Relaxed structures from a DFT study of Ti on Si's site next to a vacancy of C in SiC (P63mc)

They can include metastable forms and reference structures, such as a clean host or a free molecule. Learned potentials proposed many of the starting structures, and made any amorphous part.

A periodic cell (C199Si199Ti, charge +2), relaxed in HSE06:
399
Lattice="15.3638 0 0 -7.6819 13.3055 0 0 0 20.1123" pbc="T T T"
Si -1.536 2.661 -0.002
Si 1.537 2.661 -0.001
Si 4.608 2.661 -0.001
Si 7.681 2.661 -0.002
Si 10.755 2.66 -0.002
Si 3.073 5.322 -0.002
C 9.218 -0.001 1.885
C 12.291 -0.001 1.885
C -1.536 2.659 1.886
C 1.538 2.658 1.89
C 4.607 2.658 1.89
C 7.681 2.66 1.886
C 10.755 2.66 1.885
C -3.073 5.32 1.885
C 0 5.32 1.885
C 3.073 5.321 1.886
C 6.145 5.32 1.885
C 9.218 5.32 1.885
C -1.536 7.982 1.885
C 1.536 7.982 1.885
C 4.609 7.982 1.885
C 7.681 7.982 1.885
C 10.755 7.981 1.885
C -6.146 10.643 1.888
C -3.073 10.643 1.888
C 0 10.643 1.886
C 3.073 10.644 1.885
C 6.145 10.643 1.886
C -7.681 13.304 1.888
C -4.609 13.303 1.89
C -1.538 13.304 1.888
Si -0.001 1.774 2.511
Si 3.073 1.77 2.514
Si 6.146 1.774 2.511
Si 9.218 1.773 2.511
Si 12.291 1.773 2.511
Si -1.536 4.433 2.511
Si 1.537 4.435 2.512
Si 4.608 4.435 2.512
Si 7.681 4.433 2.511
Si 10.755 4.433 2.511
Si -3.072 7.092 2.508
Si 0.002 7.094 2.51
Si 3.073 7.095 2.511
Si 6.144 7.094 2.51
Si 9.217 7.092 2.508
Si -4.609 9.752 2.504
Si -1.534 9.754 2.507
Si 1.537 9.756 2.51
Si 4.608 9.756 2.51
Si 7.679 9.754 2.507
Si -6.146 12.418 2.509
Si -3.073 12.418 2.509
Si 0.001 12.417 2.51
Si 3.073 12.417 2.511
Si 6.144 12.417 2.51
C 0 1.772 4.407
C 3.073 1.765 4.424
C 6.145 1.772 4.407
C 9.218 1.773 4.406
C 12.291 1.773 4.406
C -1.535 4.433 4.405
C 1.538 4.433 4.406
C 4.608 4.433 4.406
C 7.681 4.433 4.405
C 10.755 4.433 4.405
C -3.072 7.093 4.404
C 0.002 7.094 4.404
C 3.073 7.095 4.406
C 6.143 7.094 4.404
C 9.217 7.093 4.404
C -4.609 9.751 4.405
C -1.534 9.753 4.407
C 1.537 9.756 4.406
C 4.609 9.756 4.406
C 7.679 9.753 4.407
C -6.145 12.414 4.417
C -3.073 12.414 4.417
C 0 12.416 4.406
C 3.073 12.417 4.405
C 6.145 12.417 4.406
Si 6.152 0.002 5.019
Si 9.22 0 5.022
Si 12.289 0 5.022
Si 15.357 0.002 5.019
Si 1.532 2.663 5.024
Si 4.613 2.663 5.024
Si 7.684 2.661 5.024
Si 10.755 2.659 5.024
Si 13.825 2.661 5.024
Si 0 5.32 5.023
Si 3.073 5.322 5.024
Si 6.145 5.32 5.023
Si 9.218 5.317 5.022
Si 12.291 5.317 5.022
Si -1.534 7.975 5.019
Si 1.537 7.982 5.023
Si 4.608 7.982 5.023
Si 7.679 7.975 5.019
Si 10.755 7.971 5.016
Si -3.07 10.634 4.999
Si 0.004 10.643 5.02
Si 3.073 10.644 5.022
Si 6.141 10.643 5.02
Si 9.215 10.634 4.999
Si -4.609 13.295 5.017
C 9.219 -0.001 6.912
C 12.29 -0.001 6.912
C -1.535 2.66 6.914
C 1.538 2.664 6.913
C 4.607 2.664 6.913
C 7.68 2.66 6.914
C 10.755 2.659 6.912
C -3.072 5.318 6.911
C 0.002 5.321 6.912
C 3.073 5.323 6.913
C 6.143 5.321 6.912
C 9.217 5.318 6.911
C -1.533 7.977 6.91
C 1.536 7.984 6.912
C 4.609 7.984 6.912
C 7.678 7.977 6.91
C 10.755 7.974 6.909
C -3.064 10.627 6.92
C -0.001 10.643 6.913
C 3.073 10.644 6.912
C 6.146 10.643 6.913
C 9.209 10.627 6.92
C -1.533 13.303 6.912
C 7.678 13.303 6.912
C -4.609 13.29 6.99
Si -4.61 11.483 7.412
Si 1.505 0.907 7.541
Si 4.64 0.907 7.541
Si 7.69 0.89 7.541
Si 10.755 0.888 7.54
Si 13.819 0.89 7.541
Si 9.219 3.545 7.541
Si 12.29 3.545 7.541
Si -0.004 3.552 7.543
Si 3.073 3.555 7.543
Si 6.149 3.552 7.543
Si -1.535 6.202 7.537
Si 1.536 6.21 7.541
Si 4.609 6.21 7.541
Si 7.68 6.202 7.537
Si 10.755 6.195 7.538
Si -3.069 8.841 7.526
Si 9.214 8.841 7.526
Si 0.003 8.867 7.537
Si 3.073 8.87 7.539
Si 6.142 8.867 7.537
Si -1.524 11.535 7.527
Si 1.539 11.533 7.537
Si 4.606 11.533 7.537
Si 7.669 11.535 7.527
C 1.487 0.931 9.423
C 4.658 0.931 9.423
C 7.689 0.889 9.434
C 10.755 0.888 9.433
C 13.82 0.889 9.434
C 9.219 3.547 9.433
C 12.29 3.547 9.433
C -0.005 3.56 9.435
C 3.073 3.56 9.434
C 6.15 3.56 9.435
C -1.541 6.21 9.431
C 1.534 6.215 9.433
C 4.611 6.215 9.433
C 7.686 6.21 9.431
C 10.755 6.203 9.431
C -3.085 8.858 9.42
C -0.005 8.873 9.432
C 3.073 8.873 9.433
C 6.15 8.873 9.432
C 9.23 8.858 9.42
C -1.559 11.547 9.424
C 1.532 11.536 9.431
C 4.613 11.536 9.431
C 7.704 11.547 9.424
Ti -4.609 13.159 9.916
Si 6.164 0.018 10.074
Si 9.224 0.004 10.061
Si 12.285 0.004 10.061
Si 15.345 0.018 10.074
Si -1.538 2.668 10.059
Si 1.535 2.694 10.067
Si 4.61 2.694 10.067
Si 7.684 2.668 10.059
Si 10.755 2.662 10.058
Si 0 5.33 10.059
Si 3.073 5.335 10.058
Si 6.145 5.33 10.059
Si 9.218 5.316 10.058
Si 12.291 5.316 10.058
Si -1.521 7.969 10.061
Si 1.54 7.984 10.058
Si 4.606 7.984 10.058
Si 7.667 7.969 10.06
Si 10.755 7.957 10.065
Si -2.981 10.563 10.083
Si 0.014 10.635 10.064
Si 3.073 10.641 10.059
Si 6.131 10.635 10.064
Si 9.127 10.563 10.083
C 3.073 0.001 11.934
C 6.15 0.004 11.945
C 9.219 0.002 11.943
C 12.29 0.002 11.943
C 15.359 0.004 11.945
C -1.537 2.663 11.942
C 1.534 2.669 11.943
C 4.611 2.669 11.943
C 7.682 2.663 11.942
C 10.755 2.662 11.941
C -3.073 5.322 11.941
C -0.001 5.327 11.942
C 3.073 5.327 11.942
C 6.147 5.327 11.942
C 9.218 5.322 11.941
C -1.539 7.985 11.939
C 1.535 7.987 11.941
C 4.61 7.987 11.941
C 7.684 7.985 11.939
C 10.755 7.98 11.94
C -0.003 10.649 11.94
C 3.073 10.648 11.941
C 6.148 10.649 11.94
C -6.128 10.652 11.929
C -3.091 10.652 11.929
Si -0.003 1.784 12.577
Si 3.073 1.786 12.561
Si 6.148 1.784 12.577
Si 9.219 1.777 12.575
Si 12.29 1.777 12.575
Si -1.536 4.437 12.575
Si 1.536 4.444 12.577
Si 4.609 4.444 12.577
Si 7.682 4.437 12.575
Si 10.755 4.434 12.575
Si -3.071 7.089 12.577
Si 0.004 7.096 12.576
Si 3.073 7.1 12.575
Si 6.142 7.096 12.576
Si 9.217 7.089 12.577
Si -4.609 9.742 12.58
Si -1.522 9.749 12.576
Si 7.667 9.75 12.575
Si 1.54 9.758 12.576
Si 4.605 9.758 12.576
Si -6.15 12.435 12.572
Si -3.068 12.435 12.572
Si 0.007 12.424 12.579
Si 3.073 12.421 12.576
Si 6.139 12.424 12.579
C 0 1.776 14.463
C 3.073 1.776 14.454
C 6.145 1.776 14.463
C 9.218 1.776 14.463
C 12.291 1.776 14.463
C -1.536 4.437 14.463
C 1.536 4.439 14.464
C 4.609 4.439 14.464
C 7.682 4.437 14.463
C 10.755 4.436 14.463
C -3.073 7.097 14.462
C -0.001 7.099 14.463
C 3.073 7.1 14.463
C 6.146 7.099 14.463
C 9.219 7.097 14.462
C -4.609 9.759 14.458
C -1.541 9.761 14.458
C 1.535 9.76 14.462
C 4.61 9.76 14.462
C 7.686 9.761 14.458
C -6.146 12.419 14.457
C -3.072 12.419 14.457
C 0 12.421 14.463
C 3.073 12.42 14.464
C 6.145 12.421 14.463
Si -0.002 0.004 15.087
Si 3.073 0.005 15.082
Si 6.148 0.004 15.087
Si 9.22 0.003 15.088
Si 12.289 0.003 15.088
Si -1.537 2.663 15.088
Si 1.537 2.664 15.085
Si 4.609 2.664 15.085
Si 7.683 2.663 15.088
Si 10.755 2.662 15.087
Si -3.073 5.321 15.087
Si -0.001 5.324 15.088
Si 3.073 5.325 15.088
Si 6.146 5.324 15.088
Si 9.218 5.321 15.087
Si -1.537 7.982 15.086
Si 1.537 7.985 15.087
Si 4.609 7.985 15.087
Si 7.683 7.982 15.086
Si 10.755 7.981 15.088
Si -6.145 10.647 15.087
Si -3.074 10.647 15.087
Si 0.002 10.648 15.087
Si 3.073 10.647 15.087
Si 6.144 10.648 15.087
C 0.001 0.001 16.969
C 3.073 0.001 16.966
C 6.144 0.001 16.969
C 9.218 0.001 16.971
C 12.291 0.001 16.971
C -1.536 2.662 16.971
C 1.537 2.662 16.969
C 4.608 2.662 16.969
C 7.681 2.662 16.971
C 10.755 2.662 16.971
C -3.073 5.323 16.97
C 0 5.323 16.971
C 3.073 5.323 16.971
C 6.145 5.323 16.971
C 9.218 5.323 16.97
C -4.609 7.985 16.969
C -1.537 7.985 16.969
C 1.536 7.984 16.97
C 4.609 7.984 16.97
C 7.682 7.985 16.969
C -6.145 10.646 16.968
C -3.074 10.646 16.968
C -0.002 10.645 16.969
C 3.073 10.645 16.97
C 6.147 10.645 16.969
Si 1.537 0.889 17.598
Si 4.609 0.889 17.598
Si 7.682 0.888 17.6
Si 10.755 0.888 17.6
Si 13.827 0.888 17.6
Si 0 3.549 17.6
Si 3.073 3.549 17.6
Si 6.145 3.549 17.6
Si 9.218 3.548 17.6
Si 12.291 3.548 17.6
Si -1.536 6.209 17.599
Si 1.536 6.21 17.6
Si 4.609 6.21 17.6
Si 7.682 6.209 17.599
Si 10.755 6.209 17.599
Si -3.073 8.871 17.599
Si 0 8.871 17.599
Si 3.073 8.871 17.6
Si 6.145 8.871 17.599
Si 9.218 8.871 17.599
Si -4.609 11.533 17.598
Si -1.536 11.533 17.599
Si 1.536 11.532 17.599
Si 4.609 11.532 17.599
Si 7.682 11.533 17.599
C 1.537 0.886 19.491
C 4.608 0.886 19.491
C 7.681 0.886 19.491
C 10.755 0.886 19.491
C 13.828 0.886 19.491
C 0.001 3.547 19.492
C 3.073 3.548 19.492
C 6.144 3.547 19.492
C 9.218 3.547 19.491
C 12.291 3.547 19.491
C -1.536 6.209 19.49
C 1.536 6.209 19.491
C 4.609 6.209 19.491
C 7.682 6.209 19.49
C 10.755 6.209 19.49
C -3.073 8.87 19.49
C 0 8.87 19.49
C 3.073 8.87 19.49
C 6.146 8.87 19.49
C 9.218 8.87 19.49
C -4.609 11.531 19.491
C -1.537 11.531 19.49
C 1.536 11.531 19.49
C 4.609 11.531 19.49
C 7.682 11.531 19.49
Si 0 0 20.11
Si 3.073 0 20.109
Si 6.145 0 20.11
Si 9.218 0 20.11
Si 12.291 0 20.11
Si -3.073 5.321 20.11
Si 0.001 5.322 20.11
Si 6.145 5.322 20.11
Si 9.218 5.321 20.11
Si -4.609 7.982 20.108
Si -1.536 7.982 20.109
Si 1.537 7.983 20.11
Si 4.609 7.983 20.11
Si 7.681 7.982 20.109
Si -6.146 10.644 20.109
Si -3.072 10.644 20.109
Si 0 10.644 20.109
Si 3.073 10.644 20.11
Si 6.145 10.644 20.109

A periodic cell (C199Si199Ti, charge +1, net moment 1 μB), relaxed in HSE06:
399
Lattice="15.3638 0 0 -7.6819 13.3055 0 0 0 20.1123" pbc="T T T"
Si -0.001 0.001 -0.002
Si 12.29 0 -0.002
Si -1.537 2.662 -0.002
Si 1.536 2.662 -0.002
Si 4.609 2.662 -0.002
Si 10.754 2.661 -0.002
Si 3.073 5.323 -0.002
Si 6.145 5.322 -0.001
Si 4.609 7.983 -0.002
Si 7.681 7.983 -0.002
Si 6.145 10.644 -0.002
C 0 0 1.886
C 3.074 -0.001 1.887
C 6.146 -0.001 1.886
C 9.219 0 1.884
C 12.291 0 1.885
C -1.536 2.661 1.885
C 1.537 2.66 1.886
C 4.61 2.661 1.886
C 7.683 2.661 1.885
C 10.755 2.661 1.885
C -3.072 5.322 1.884
C 0.001 5.321 1.884
C 3.074 5.321 1.886
C 6.146 5.322 1.886
C 9.219 5.322 1.885
C -4.608 7.983 1.886
C -1.535 7.982 1.884
C 1.538 7.982 1.884
C 4.611 7.983 1.886
C 7.683 7.983 1.886
C -6.144 10.644 1.887
C -3.071 10.643 1.886
C 0.002 10.643 1.884
C 3.074 10.644 1.884
C 6.147 10.644 1.886
Si 0 1.775 2.511
Si 3.074 1.774 2.51
Si 6.147 1.775 2.51
Si 9.219 1.774 2.512
Si 12.291 1.774 2.512
Si -1.535 4.435 2.512
Si 1.538 4.435 2.512
Si 4.61 4.435 2.513
Si 7.683 4.435 2.512
Si 10.756 4.435 2.512
Si -3.071 7.095 2.51
Si 0.003 7.095 2.51
Si 3.075 7.095 2.512
Si 6.147 7.096 2.513
Si 9.219 7.095 2.51
Si -4.607 9.757 2.51
Si -1.533 9.756 2.508
Si 1.539 9.756 2.51
Si 4.61 9.756 2.512
Si 7.682 9.756 2.51
Si -6.146 12.419 2.508
Si -3.071 12.417 2.51
Si 0.002 12.418 2.51
Si 3.073 12.418 2.512
Si 6.145 12.418 2.511
C 0.001 1.774 4.406
C 3.074 1.773 4.408
C 6.147 1.774 4.404
C 9.22 1.773 4.405
C 12.292 1.774 4.406
C -1.535 4.435 4.405
C 1.539 4.433 4.406
C 4.612 4.433 4.408
C 7.684 4.434 4.405
C 10.756 4.435 4.405
C -3.07 7.095 4.404
C 0.005 7.093 4.402
C 3.077 7.094 4.406
C 6.149 7.095 4.408
C 9.219 7.095 4.404
C -4.605 9.758 4.411
C -1.531 9.754 4.406
C 1.542 9.754 4.402
C 4.612 9.756 4.406
C 7.684 9.757 4.408
C -6.146 12.419 4.405
C -3.071 12.415 4.411
C 0.002 12.417 4.404
C 3.074 12.417 4.405
C 6.146 12.418 4.406
Si 3.072 -0.001 5.011
Si 6.152 0.003 5.018
Si 9.221 0 5.025
Si 12.29 0 5.025
Si 15.36 0.002 5.021
Si -1.537 2.662 5.025
Si 1.536 2.661 5.024
Si 4.613 2.66 5.025
Si 7.685 2.661 5.024
Si 10.756 2.661 5.025
Si -3.071 5.32 5.025
Si 0.003 5.32 5.024
Si 3.076 5.32 5.026
Si 6.149 5.321 5.026
Si 9.22 5.32 5.024
Si -1.53 7.976 5.019
Si 1.541 7.981 5.024
Si 4.612 7.982 5.026
Si 7.685 7.981 5.025
Si 10.755 7.977 5.018
Si -6.145 10.646 5.011
Si -3.065 10.64 5.014
Si 0.009 10.642 5.019
Si 3.076 10.643 5.024
Si 6.146 10.645 5.024
C -0.002 0.001 6.912
C 3.07 0.002 6.917
C 6.149 0.004 6.905
C 12.291 0 6.913
C -1.536 2.661 6.913
C 1.538 2.658 6.914
C 4.61 2.654 6.917
C 7.683 2.661 6.912
C 10.755 2.661 6.913
C -3.071 5.322 6.913
C 0.005 5.318 6.912
C 3.077 5.318 6.914
C 6.149 5.32 6.915
C 9.219 5.321 6.912
C -1.523 7.974 6.904
C 1.543 7.979 6.911
C 4.615 7.982 6.914
C 7.688 7.986 6.917
C 10.753 7.978 6.905
C -3.051 10.632 6.939
C 0.015 10.638 6.904
C 3.079 10.642 6.912
C 6.149 10.645 6.914
C 9.215 10.646 6.917
C 1.537 13.304 6.913
Si 1.527 0.89 7.535
Si 4.614 0.881 7.535
Si 7.688 0.891 7.541
Si 10.755 0.888 7.541
Si 13.822 0.89 7.54
Si 0 3.547 7.54
Si 3.074 3.546 7.541
Si 6.148 3.545 7.54
Si 9.219 3.548 7.541
Si 12.29 3.548 7.541
Si -1.53 6.201 7.542
Si 1.541 6.206 7.541
Si 4.612 6.208 7.542
Si 7.686 6.208 7.54
Si 10.754 6.203 7.541
Si -3.063 8.826 7.528
Si 0.01 8.865 7.539
Si 3.078 8.869 7.541
Si 6.148 8.87 7.541
Si 9.226 8.869 7.535
Si -4.608 11.531 7.461
Si -1.493 11.545 7.528
Si 1.547 11.53 7.542
Si 4.61 11.532 7.54
Si 7.675 11.538 7.535
C 4.594 0.836 9.433
C 1.522 0.875 9.43
C 7.685 0.897 9.434
C 10.753 0.888 9.433
C 13.82 0.892 9.434
C 0.001 3.541 9.433
C 3.072 3.539 9.435
C 6.141 3.538 9.434
C 9.217 3.549 9.434
C 12.289 3.549 9.433
C -1.527 6.199 9.433
C 1.541 6.204 9.433
C 4.612 6.208 9.434
C 7.689 6.218 9.434
C 10.748 6.201 9.434
C -3.068 8.788 9.401
C 0.009 8.865 9.429
C 3.08 8.869 9.433
C 6.153 8.876 9.435
C 9.255 8.909 9.433
C 1.55 11.529 9.433
C 4.616 11.535 9.433
C -1.462 11.569 9.401
C 7.685 11.55 9.43
Ti -3.244 10.743 9.788
Si 3.028 0.049 10.111
Si 6.167 0 10.069
Si 12.285 0.003 10.058
Si 15.341 0.013 10.067
Si 1.533 2.669 10.063
Si 4.599 2.658 10.066
Si 7.686 2.663 10.061
Si 10.753 2.662 10.057
Si 13.822 2.665 10.058
Si -3.07 5.322 10.056
Si 0.005 5.318 10.058
Si 3.075 5.321 10.058
Si 6.143 5.324 10.06
Si 9.218 5.318 10.061
Si -4.599 7.965 10.069
Si -1.522 7.976 10.056
Si 1.544 7.979 10.055
Si 4.611 7.982 10.058
Si 7.68 7.994 10.066
Si 0.014 10.636 10.056
Si 3.079 10.642 10.058
Si 6.137 10.643 10.063
Si 9.154 10.659 10.111
Si 1.538 13.304 10.056
C 6.142 0.002 11.945
C 9.215 0.001 11.941
C 12.286 0.002 11.942
C 15.355 0.005 11.947
C 1.532 2.663 11.944
C 4.606 2.657 11.944
C 7.68 2.663 11.944
C 10.752 2.663 11.942
C 13.823 2.664 11.942
C -3.075 5.325 11.941
C -0.001 5.324 11.942
C 3.073 5.321 11.942
C 6.146 5.322 11.942
C 9.216 5.324 11.944
C -1.54 7.986 11.935
C 1.536 7.984 11.939
C 4.61 7.984 11.942
C 7.684 7.988 11.944
C 10.751 7.985 11.945
C -0.004 10.647 11.935
C 3.071 10.645 11.942
C 6.142 10.647 11.944
C -3.1 10.66 11.908
C 3.057 0.002 11.962
C 9.208 10.657 11.962
Si -1.561 9.772 12.536
Si -0.008 1.781 12.578
Si 3.067 1.79 12.585
Si 6.146 1.774 12.577
Si 9.217 1.775 12.573
Si 12.287 1.777 12.573
Si -1.539 4.439 12.572
Si 1.533 4.441 12.575
Si 4.608 4.438 12.574
Si 7.682 4.435 12.575
Si 10.754 4.436 12.573
Si -3.073 7.098 12.571
Si -0.003 7.101 12.57
Si 3.071 7.097 12.572
Si 6.143 7.096 12.574
Si 9.219 7.096 12.577
Si -4.6 9.766 12.564
Si 1.531 9.758 12.57
Si 4.602 9.757 12.575
Si 7.665 9.755 12.585
Si -6.163 12.429 12.596
Si -3.076 12.406 12.565
Si -0.002 12.418 12.571
Si 3.068 12.419 12.572
Si 6.136 12.422 12.578
C -1.543 9.761 14.444
C -0.003 1.776 14.466
C 3.07 1.777 14.468
C 6.144 1.776 14.464
C 9.216 1.775 14.463
C 12.289 1.776 14.463
C -1.539 4.437 14.462
C 1.534 4.437 14.463
C 4.608 4.436 14.463
C 7.681 4.436 14.464
C 10.753 4.437 14.463
C -3.075 7.098 14.46
C -0.002 7.099 14.459
C 3.071 7.097 14.462
C 6.144 7.097 14.463
C 9.216 7.097 14.464
C -4.615 9.759 14.459
C 1.533 9.758 14.46
C 4.607 9.758 14.463
C 7.677 9.759 14.468
C -6.151 12.422 14.473
C -3.077 12.423 14.459
C -0.003 12.42 14.46
C 3.07 12.419 14.462
C 6.142 12.42 14.466
Si 3.073 0.002 15.089
Si 6.143 0.001 15.084
Si 9.215 0.001 15.084
Si 12.286 0.002 15.087
Si 15.358 0.004 15.092
Si 1.532 2.665 15.089
Si 4.61 2.663 15.088
Si 7.681 2.662 15.086
Si 10.752 2.663 15.085
Si 13.823 2.664 15.087
Si -3.075 5.325 15.084
Si -0.003 5.326 15.084
Si 3.071 5.324 15.085
Si 6.145 5.323 15.086
Si 9.217 5.323 15.086
Si -4.611 7.985 15.084
Si -1.539 7.99 15.077
Si 1.534 7.985 15.083
Si 4.607 7.984 15.085
Si 7.68 7.982 15.088
Si -3.075 10.646 15.077
Si -0.007 10.644 15.077
Si 3.068 10.645 15.084
Si 6.14 10.646 15.089
Si 9.217 10.644 15.089
C 3.071 0.001 16.972
C 6.144 0.001 16.969
C 9.216 0.001 16.969
C 12.289 0.001 16.971
C 15.361 0.002 16.974
C -1.538 2.663 16.971
C 1.535 2.662 16.972
C 4.608 2.662 16.972
C 7.681 2.662 16.971
C 10.753 2.662 16.97
C -3.074 5.324 16.969
C -0.001 5.324 16.969
C 3.072 5.323 16.97
C 6.144 5.323 16.971
C 9.217 5.323 16.971
C -4.61 7.985 16.969
C -1.538 7.986 16.965
C 1.535 7.984 16.968
C 4.608 7.984 16.97
C 7.681 7.984 16.972
C -6.147 10.645 16.972
C -3.075 10.646 16.965
C -0.003 10.644 16.965
C 3.071 10.645 16.969
C 6.144 10.645 16.972
Si 1.535 0.888 17.601
Si 4.609 0.887 17.599
Si 7.681 0.887 17.598
Si 10.752 0.888 17.599
Si 13.824 0.889 17.601
Si 3.072 3.549 17.6
Si 6.145 3.549 17.6
Si 9.217 3.549 17.599
Si 12.289 3.55 17.599
Si -0.002 3.55 17.599
Si -1.538 6.212 17.596
Si 1.535 6.21 17.598
Si 4.608 6.21 17.599
Si 7.681 6.209 17.6
Si 10.754 6.21 17.598
Si -3.073 8.872 17.596
Si -0.002 8.871 17.595
Si 3.071 8.871 17.598
Si 6.144 8.871 17.6
Si 9.218 8.871 17.599
Si -4.609 11.532 17.598
Si -1.538 11.531 17.596
Si 1.534 11.531 17.596
Si 4.606 11.532 17.599
Si 7.68 11.532 17.601
C 1.536 0.887 19.492
C 4.609 0.887 19.491
C 7.681 0.887 19.49
C 10.754 0.887 19.49
C 13.826 0.888 19.492
C 0 3.548 19.491
C 3.072 3.548 19.491
C 6.145 3.548 19.491
C 9.218 3.548 19.49
C 12.291 3.549 19.49
C -1.536 6.21 19.489
C 1.537 6.209 19.49
C 4.609 6.209 19.491
C 7.682 6.209 19.491
C 10.754 6.21 19.49
C -3.073 8.871 19.489
C 0 8.87 19.488
C 3.073 8.87 19.49
C 6.145 8.871 19.491
C 9.218 8.87 19.491
C -4.609 11.531 19.491
C -1.537 11.531 19.489
C 1.536 11.531 19.489
C 4.609 11.532 19.491
C 7.682 11.532 19.492
Si 3.073 0 20.11
Si 6.146 0 20.11
Si 9.218 0 20.109
Si 7.682 2.661 20.11
Si -3.073 5.323 20.109
Si 0 5.323 20.109
Si 9.218 5.322 20.11
Si -4.609 7.984 20.11
Si -1.536 7.983 20.108
Si 1.537 7.983 20.109
Si -6.145 10.644 20.11
Si -3.072 10.644 20.108
Si 0 10.644 20.108
Si 3.072 10.644 20.109
